Computed values

Q: What does HSE06 give for Ge on Si's site next to interstitial H in 4H-SiC (P63mc) (4H polytype, charge 0, spin 1/2, on the quasi-cubic site of Si, about Cs symmetry, nucleus: C with 4 Si at 1.89 to 1.91 Å and 1 H at 2.09 Å, 2.09 Å from the atom with the most spin) (remark: this charge is never the stable one)?
A: The isotropic ¹³C hyperfine coupling a is 19.2 MHz, the axial ¹³C hyperfine coupling b (A∥ = a + 2b) is 4.72 MHz, the net spin on the atom (in its Voronoi cell) is 0.042 electrons, the net s spin on the atom (in its PAW sphere) is 0.003 electrons and the net p spin on the atom (in its PAW sphere) is 0.021 electrons.